A15 Nb3Au, Au-site Zr, x_Zr = 6.25%
functional: r2SCAN
cell length a: 5.225 Å
⟨d_NN⟩ (dopant site, 12-fold coordination): 2.954 Å
per-atom volume change ΔV/V_0: 0.520 %

Sr2Zn4AlSn3 [C222, orthorhombic], Zn-site Ga (site 2 of 3), site fraction 1/12
functional: r2SCAN
cell length a: 6.390 Å
cell length b: 6.423 Å
unit-cell parameter c: 11.38 Å
⟨d_NN⟩ (dopant site, 4-fold coordination): 2.760 Å
per-atom volume change ΔV/V_0: 0.762 %

ZrTiGe2Te2 [P4mm, tetragonal], Zr-site Bi, site fraction 1/4
functional: PBEsol
cell length a: 3.835 Å
unit-cell parameter c: 8.453 Å
⟨d_NN⟩ (dopant site, 9-fold coordination): 3.069 Å
per-atom volume change ΔV/V_0: 3.956 %

CrB2 [P6_3/mmc, hexagonal]
functional: r2SCAN
cell length a: 2.902 Å
unit-cell parameter c: 12.73 Å

Sc2ZrAl6 [P6/mmm, hexagonal]
functional: r2SCAN
cell length a: 7.692 Å
unit-cell parameter c: 3.180 Å

Sn2Si6C2Ge5P [Cm, monoclinic], pair in the far arrangement
functional: r2SCAN
cell length a: 22.48 Å
cell length b: 7.665 Å
unit-cell parameter c: 7.685 Å
closest separation of the P atom pair: 5.658 Å

Ga4Al3N7 [R3m, rhombohedral]
functional: r2SCAN
cell length a: 3.144 Å
unit-cell parameter c: 53.95 Å

ordered Sc0.75In0.25N [I4/mmm, tetragonal]
functional: r2SCAN
cell length a: 4.547 Å
unit-cell parameter c: 9.123 Å
density: 5.382 g/cc
avg. NN distance r_NN: 2.248 Å
minimum atomic pair distance r_min: 2.203 Å

FeNbGe2 [P4/nmm, tetragonal], Nb-site Ti, site fraction 1/8
functional: r2SCAN
cell length a: 3.638 Å
unit-cell parameter c: 9.220 Å
⟨d_NN⟩ (dopant site, 12-fold coordination): 2.846 Å
per-atom volume change ΔV/V_0: -0.273 %

Ti2Mo2AlC3 [P3m1, trigonal], C-site N (site 6 of 6), x_N = 16.7%
functional: r2SCAN
cell length a: 3.038 Å
unit-cell parameter c: 23.63 Å
⟨d_NN⟩ (dopant site, 6-fold coordination): 2.196 Å
per-atom volume change ΔV/V_0: -0.190 %

SrYGa4 [I-4m2, tetragonal], Sr-site La, site fraction 1/5
functional: r2SCAN
cell length a: 4.265 Å
unit-cell parameter c: 14.96 Å
⟨d_NN⟩ (dopant site, 12-fold coordination): 3.262 Å
per-atom volume change ΔV/V_0: -0.390 %

LaSe2 [P2_1/c, monoclinic], Se-site Te (next to 1 Se), site fraction 1/16
functional: r2SCAN
cell length a: 8.657 Å
cell length b: 4.303 Å
unit-cell parameter c: 8.613 Å
average distance from the dopant site to its nearest neighbor: 2.658 Å
per-atom volume change ΔV/V_0: 1.325 %

MgLaSn2 [I-42m, tetragonal], Mg-site Zn, site fraction 1/8
functional: r2SCAN
cell length a: 8.343 Å
unit-cell parameter c: 12.55 Å
⟨d_NN⟩ (dopant site, 5-fold coordination): 3.029 Å
per-atom volume change ΔV/V_0: -0.565 %

Ca4Cu [Cc], Li substituting for Cu, 1 in 6
functional: r2SCAN
cell length a: 9.741 Å
cell length b: 9.723 Å
unit-cell parameter c: 7.435 Å
⟨d_NN⟩ (dopant site, 8-fold coordination): 3.369 Å
per-atom volume change ΔV/V_0: 2.375 %

Zr4Ta2C5 [C2/m, monoclinic], C-site S (site 2 of 3), site fraction 1/15
functional: r2SCAN
cell length a: 5.767 Å
cell length b: 9.809 Å
unit-cell parameter c: 5.721 Å
⟨d_NN⟩ (dopant site, 6-fold coordination): 2.464 Å
per-atom volume change ΔV/V_0: 2.193 %

Cd2Hg2STe3 [Pmm2, orthorhombic], Te-site As (site 1 of 3), site fraction 1/12
functional: r2SCAN
cell length a: 4.513 Å
cell length b: 4.479 Å
unit-cell parameter c: 12.75 Å
⟨d_NN⟩ (dopant site, 4-fold coordination): 2.584 Å
per-atom volume change ΔV/V_0: -1.613 %

Sc4Pt2PdCu [R-3m, rhombohedral]
functional: r2SCAN
cell length a: 4.627 Å
unit-cell parameter c: 22.68 Å

PtAg2Cu3 [Pmmm, orthorhombic]
functional: r2SCAN
cell length a: 2.739 Å
cell length b: 3.768 Å
unit-cell parameter c: 8.223 Å
density: 11.77 g/cc
avg. NN distance r_NN: 2.562 Å
minimum atomic pair distance r_min: 2.438 Å

HfRhAl [Pnma, orthorhombic]
functional: r2SCAN
cell length a: 6.321 Å
cell length b: 4.288 Å
unit-cell parameter c: 7.456 Å
density: 10.13 g/cc
avg. NN distance r_NN: 2.545 Å
minimum atomic pair distance r_min: 2.523 Å

tausonite (SrTiO3), Ti-site Au, x_Au = 25%
functional: r2SCAN
cell length a: 3.951 Å

SrAg6In4 [P3, trigonal], In-site Ge (11-fold site), site fraction 1/12
functional: r2SCAN
cell length a: 7.771 Å
unit-cell parameter c: 4.632 Å
⟨d_NN⟩ (dopant site, 11-fold coordination): 3.044 Å
per-atom volume change ΔV/V_0: -0.973 %

SnSi5 [P3m1], As substituting for Si (site 5 of 10), 1 in 30
functional: r2SCAN
cell length a: 3.972 Å
unit-cell parameter c: 19.64 Å
⟨d_NN⟩ (dopant site, 4-fold coordination): 2.478 Å
per-atom volume change ΔV/V_0: 0.357 %

MoVS3Se [P3m1, trigonal], vanadium-site Bi (next to 6 S), site fraction 1/6
functional: rVV10
cell length a: 3.313 Å
unit-cell parameter c: 24.81 Å
⟨d_NN⟩ (dopant site, 6-fold coordination): 2.758 Å
per-atom volume change ΔV/V_0: 3.782 %

Mn2InTaO6 [R3, rhombohedral]
functional: r2SCAN
cell length a: 5.363 Å
unit-cell parameter c: 14.22 Å